Calculated properties

* amorphous SiO2, reaction Si-O + H2O → Si-OH + H-O of one molecule with one Si-O bond, lowest found in a search over such bonds: rev-vdW-DF2 on r²SCAN+rVV10 geometries (remark: barely checked against measurements; a learned potential made the glass; probably about 0.2 eV too low, to judge by coupled cluster on molecules; the attacked bond doesn't fully break) barrier height ΔE‡ relative to the infinitely separated molecule and glass 0.37 eV
* clean Ru(0001), reaction Ru(EtCp)2 → C14H17Ru* + H* (by C-H scission; Ru(EtCp)2 = bis(ethylcyclopentadienyl)ruthenium) at a full inhibitor layer of methanethiol (bound by MeSH → CH3S* + ½ H2; 6.3 per nm²), slab cell with a surface area of 1.57 nm²: r²SCAN+rVV10 (remark: not checked against measurements; a spectator ligand has slipped on or left its metal; the inhibitors move aside, over an unknown barrier) ΔE‡ relative to the separated reactants 2.75 eV, activation barrier from the adsorbed state 3.43 eV, change in transition-state energy on inhibition, inhibited minus uninhibited, most favourable site on each surface 5.04 eV, reaction energy with the products still adsorbed, referenced to the separated reactants 2.48 eV
* a-Si<sub>3</sub>N<sub>4</sub> surface bearing 4.3 NH<sub>2</sub> groups and 4.3 NH groups per nm², reaction N-H* + Ru(tmm)(CO)3 → N-Ru(CO)3(tmm·H)* (Ru(tmm)(CO)3 = tricarbonyl(trimethylenemethane)ruthenium) at a full inhibitor layer of benzoic acid (bound by PhCOOH + NH2* → C7H5O2* + NH3; 4.3 per nm²), less one molecule per cell,, slab cell with a surface area of 1.16 nm²: rev-vdW-DF2//r²SCAN+rVV10 (remark: not checked against measurements; from a constrained structure, not a true saddle; its edge-sharing tetrahedra may be unusually reactive; one patch of a glass that a learned potential made; the slab has a lower form; the true top may be higher) ΔE‡ relative to the separated reactants 2.44 eV, activation barrier from the adsorbed state 2.92 eV, change in transition-state energy on inhibition, inhibited minus uninhibited, most favourable site on each surface 2.05 eV